First-principles data

When WMoMn2P4 (#187) is calculated with DFT-r2SCAN, the real dielectric function ε1(633 nm) is 11 and the imaginary part of the dielectric function at 633 nm is 21. When Nb2RuPt6 (#12) is calculated with DFT-r2SCAN, the real dielectric function ε1(633 nm) is 1.3 and the imaginary part of the dielectric function at 633 nm is 31. We ran DFT-r2SCAN on PdPt4Zn2 (#166) and found that its real dielectric function ε1(633 nm) is -11 and its imaginary part of the dielectric function at 633 nm is 19. We ran r²SCAN+rVV10 on CaSnSe2F (P4/nmm) and found that its real dielectric function ε1(633 nm) is 3.1 and its imaginary part of the dielectric function at 633 nm is 2.2. When Bi3Ni18AsS16 (#139) is calculated with DFT-r2SCAN, the real dielectric function ε1(633 nm) is -1.6 and the imaginary part of the dielectric function at 633 nm is 23. When SrCu2GeSi (I4mm) is calculated with DFT-r2SCAN, the real dielectric function ε1(633 nm) is 1.7 and the imaginary part of the dielectric function at 633 nm is 7.9. When Y3Al (#71) is calculated with DFT-r2SCAN, the real dielectric function ε1(633 nm) is 1.3 and the imaginary part of the dielectric function at 633 nm is 18. When BaMgZn2 (#62) is calculated with DFT-r2SCAN, the real dielectric function ε1(633 nm) is -8.5 and the imaginary part of the dielectric function at 633 nm is 15. When Pd2CuGa6 (#164) is calculated with DFT-r2SCAN, the real dielectric function ε1(633 nm) is -12 and the imaginary part of the dielectric function at 633 nm is 13. When Ba2Pd2Ge (#43) is calculated with DFT-r2SCAN, the real dielectric function ε1(633 nm) is -5.0 and the imaginary part of the dielectric function at 633 nm is 18. When PdPtZn2 (#225) is calculated with DFT-r2SCAN, the real dielectric function ε1(633 nm) is -5.9 and the imaginary part of the dielectric function at 633 nm is 10. When ScNbNi4Al2 (#123) is calculated with DFT-r2SCAN, the real dielectric function ε1(633 nm) is 8.8 and the imaginary part of the dielectric function at 633 nm is 15. We ran DFT-r2SCAN on Ca2Ag4Al5 (#71) and found that its real dielectric function ε1(633 nm) is -5.5 and its imaginary part of the dielectric function at 633 nm is 17. When Y3MgSc3S8 (R-3m) is calculated with DFT-r2SCAN, the real dielectric function ε1(633 nm) is -0.90 and the imaginary part of the dielectric function at 633 nm is 1.8. When BaRhSn (#12) is calculated with DFT-r2SCAN, the real dielectric function ε1(633 nm) is 0.78 and the imaginary part of the dielectric function at 633 nm is 16. When La6P2NTe3 (#12) is calculated with r²SCAN+rVV10, the real dielectric function ε1(633 nm) is 6.9 and the imaginary part of the dielectric function at 633 nm is 2.6. We ran r²SCAN+rVV10 on K3Ga2As2 (#71) and found that its real dielectric function ε1(633 nm) is 8.4 and its imaginary part of the dielectric function at 633 nm is 4.0. When CaScZn10 (Pmmm) is calculated with DFT-r2SCAN, the real dielectric function ε1(633 nm) is 2.5 and the imaginary part of the dielectric function at 633 nm is 23. We ran DFT-r2SCAN on LaNi2In3 (#191) and found that its real dielectric function ε1(633 nm) is -3.3 and its imaginary part of the dielectric function at 633 nm is 16. We ran DFT-r2SCAN on eta-carbide W3Ni3C and found that its real dielectric function ε1(633 nm) is -7.3 and its imaginary part of the dielectric function at 633 nm is 31. When WMnP2 (#194) is calculated with DFT-r2SCAN, the real dielectric function ε1(633 nm) is 10 and the imaginary part of the dielectric function at 633 nm is 19. When MgAu10 (#12) is calculated with DFT-r2SCAN, the real dielectric function ε1(633 nm) is -13 and the imaginary part of the dielectric function at 633 nm is 3.6. We ran DFT-r2SCAN on Ti4NiRh (P4/mmm) and found that its real dielectric function ε1(633 nm) is 1.7 and its imaginary part of the dielectric function at 633 nm is 30. When Sr2RhIr3Ge4 (#115) is calculated with DFT-r2SCAN, the real dielectric function ε1(633 nm) is -5.5 and the imaginary part of the dielectric function at 633 nm is 14. When HfPdCuZn (F-43m) is calculated with DFT-r2SCAN, the real dielectric function ε1(633 nm) is -6.0 and the imaginary part of the dielectric function at 633 nm is 8.1. We ran DFT-r2SCAN on Sr3LaPd4 (#123) and found that its real dielectric function ε1(633 nm) is -5.5 and its imaginary part of the dielectric function at 633 nm is 15. When Zn3InGa3 (P63/mmc) is calculated with DFT-r2SCAN, the real dielectric function ε1(633 nm) is -44 and the imaginary part of the dielectric function at 633 nm is 29. We ran DFT-r2SCAN on Sc6InAl5 (#71) and found that its real dielectric function ε1(633 nm) is -2.9 and its imaginary part of the dielectric function at 633 nm is 29. We ran DFT-r2SCAN on Zr2Rh5Sb (#55) and found that its real dielectric function ε1(633 nm) is 11 and its imaginary part of the dielectric function at 633 nm is 30. We ran DFT-r2SCAN on Sc6SnSe3S2 (#12) and found that its real dielectric function ε1(633 nm) is -0.28 and its imaginary part of the dielectric function at 633 nm is 9.4. We ran DFT-r2SCAN on Zr3Ag4Zn2 (#66) and found that its real dielectric function ε1(633 nm) is -12 and its imaginary part of the dielectric function at 633 nm is 35. We ran DFT-r2SCAN on Zr2Pt2Ga (#15) and found that its real dielectric function ε1(633 nm) is -3.1 and its imaginary part of the dielectric function at 633 nm is 20.